Simulation summary

With DFT (PBEsol), we obtain for arsenic at the nitrogen position (4-fold site) in Hf2N2O in No. 11 (1 in 16) (remark: doubtful: two programs disagree under PBEsol) a substitution energy of 3.24 eV.
With DD-r2SCANH, we obtain for a neutral interstitial copper atom in calcium magnesium sulfide (CaMg2S3) in No. 164 (24-atom cell) a theoretical gap between filled and empty levels of 0.000 eV.
With DFT (PBEsol), we obtain for the (010) surface of Cd4HgS4Te in Cm (8.4 Å film) a surface energy of 0.33 J/m².
Calculations on Al2GeO5 in No. 63 with vdW-DF3-opt2 yield a theoretical smallest direct gap of 4.147 eV.
Calculations on Nb2V3Tl in Amm2 with DFT (PBEsol) yield a volume of 16.0 Å³ per atom.
With r2SCAN meta-GGA, we obtain for a (010)-oriented surface of hafnium titanium nitride (Hf2TiN) in No. 71 (4.1 Å film) a density of states within about 0.2 eV of the Fermi level of 0.545 states/eV per atom.
Calculations on a neutral Co vacancy (11-fold site) in Hf2Co12Si7 in P-6 (42-atom cell) with r2SCAN+rVV10 (remark: doubtful: the moment doesn't fit the electron count, so bands are partly filled on this k-mesh) yield a net spin moment of the cell of 9.954 μB and a largest spin moment on one atom of 1.358 μB.
Calculations on intermetallic V2WRh in No. 123 with DFT (PBEsol) yield a bulk modulus of 254 GPa.
Calculations on cobalt at the palladium position (site 2 of 2) in sodium palladium germanide (NaPd3Ge2) in No. 74 (1 in 18) with HSE06 hybrid DFT yield a substitution energy of 2.04 eV.
With r2SCAN meta-GGA, we obtain for a neutral vacancy on the selenium sublattice (next to 1 Ag) in calcium lanthanum silver selenide (CaLaAgSe3) in No. 11 (24-atom cell, from the pure elements) a defect formation energy of 3.50 eV.
With r2SCAN meta-GGA, we obtain for Ta5Mn4Fe in P4/mmm a volume of 14.1 Å³ per atom.
With r2SCAN meta-GGA, we obtain for CdAgPS4 in No. 5 a density of 3.685 g/cm³, a mean distance to the nearest neighbour of 2.190 Å and a mean distance from Cd to its 4 nearest neighbours of 2.553 Å.
Calculations on CrIr2Zn in P4/mmm with MS-B86bl (remark: doubtful: it includes the strain energy of another functional's geometry) yield an energy of formation of -0.17 eV per atom.
Calculations on a neutral vacancy on the arsenic sublattice (9-fold site) in potassium sodium copper arsenide (K3NaCu2As2) in No. 6 (32-atom cell) with SOGGA11 (remark: doubtful) yield a net spin moment of the cell of 0.233 μB and a largest spin moment on one atom of 0.007 μB.
With r2SCAN+SOC, we obtain for a neutral vacancy on the carbon sublattice (site 3 of 3) in ordered Hf0.2Zr0.8C in No. 12 (30-atom cell) a density of states within about 0.4 eV of the Fermi level of 0.138 states/eV per atom.
Calculations on the (110) surface of PtAuAg2 in Pmm2 (4.6 Å film) with HSE06 hybrid DFT (remark: doubtful: the k-mesh, or the interpolation on it, may be too coarse) yield a work function of 5.16 eV.